r²SCAN run on ScAgInSn [Pmmm] finished: modulus of elasticity in shear = 37.2 GPa, Young's modulus of elasticity = 96.1 GPa, Poisson's ratio (μ) = 0.29, density = 7.57 g/cc, bulk modulus = 76.9 GPa, AU = 0.17